{"compound": "Sn4Ge4SeSTe6", "space_group": "Pm", "method": "PET-OMat-S (machine-learned potential)", "cell volume per atom [Å³ per atom]": 29.3}